Simulation summary

compound & case & method & remark & result \\
\hline
CH₂C(O)CHCCH* fragmentation step giving CH₂C(O)CHC* + CH* on an Mo(110) slab & - & RPBE//rev-vdW-DF2 & - & E_a from the adsorbed reactant 1.00 eV \\
the reaction HCN* → CH* + N* on Ru(0001) precovered with 9.8 CH per nm² & 1.02 nm² cell & r2SCAN+rVV10//rev-vdW-DF2 & the same calculation in rev-vdW-DF2 missed its lab check on clean surfaces' barriers & E_a from the adsorbed reactant 0.84 eV; reverse barrier referenced to the products adsorbed separately 1.52 eV; ΔE_TS relative to the clean surface (gas-phase reference for both) 0.89 eV \\
CH₂OH* fragmentation step giving CH₂* + OH* on an Rh(211) slab & - & optB88-vdW//rev-vdW-DF2 & the same calculation in rev-vdW-DF2 missed its lab check & E_a from the adsorbed reactant 0.79 eV \\
CH₂CC* → CHCC* + H* on Ir(211) & - & r2SCAN+rVV10//rev-vdW-DF2 & the same calculation in rev-vdW-DF2 missed its lab check & E_a from the adsorbed reactant 1.12 eV \\
reaction Ti(CH3CH(CH3)O)(CH3C(CH3)O)* → Ti(CH3CH(CH3)O)* + CH3C(CH3)O* on Al-terminated Al3Ti(110) & - & RPBE//rev-vdW-DF2 & the program warned about an electronic state; the saddle has no imaginary mode on a rigid slab & E_a from the adsorbed reactant 1.27 eV \\
(CH₃)₃CN* → CH₃C(CH₂)(CH₃)N* + H* on W(110) & - & optB88-vdW//rev-vdW-DF2 & the same calculation in rev-vdW-DF2 missed its lab check & E_a from the adsorbed reactant 0.95 eV \\
Ta(NH)F₄* → Ta(HF)NF₃* on the N-terminated ε-TaN(101̄1) surface & - & RPBE//rev-vdW-DF2 & - & E_a from the adsorbed reactant 1.46 eV \\
CH₂N_ads → HCN_ads + H_ads step on the Ru/Si-terminated surface of CsCl-type RuSi(110) & - & r2SCAN+rVV10//rev-vdW-DF2 & the same calculation in rev-vdW-DF2 missed its lab check & E_a from the adsorbed reactant 1.56 eV \\
scission of surface-bound CHCHCHCHCH into surface-bound CHCHCH and C₂H₂ on the Ni/Si termination of NiSi(111) & - & r2SCAN+rVV10//rev-vdW-DF2 & the same calculation in rev-vdW-DF2 missed its lab check & E_a from the adsorbed reactant 0.92 eV \\
the reaction SiH2Cl2* → SiHCl2* + H* on Si/Ti-terminated C54-TiSi2(131) (axes a < b < c) & - & optB88-vdW//rev-vdW-DF2 & the same calculation in rev-vdW-DF2 missed its lab check; it probably has a faster way to split & E_a from the adsorbed reactant 0.00 eV; apparent activation energy relative to the gas-phase reactant -1.58 eV \\
the reaction MoCl5* → MoCl4* + Cl* on Si-terminated tetragonal MoSi2(112) precovered with 16.9 Si per nm² & 1.24 nm² cell & optB88-vdW//rev-vdW-DF2 & the same calculation in rev-vdW-DF2 missed its lab check on clean surfaces' barriers; the surface itself rearranges; the layer rearranges into a lower form than its reference; the layer has a lower arrangement that the search missed; counts from the reactant's rearranged layer; the top may be too high, as its layer is in a higher form than the reactant's & E_a from the adsorbed reactant 0.50 eV \\
MoCl₃_ads → MoCl₂_ads + Cl_ads on silicon-terminated Mo₅Si₃(110) & - & r2SCAN+rVV10//rev-vdW-DF2 & the same calculation in rev-vdW-DF2 missed its lab check & E_a from the adsorbed reactant 0.63 eV \\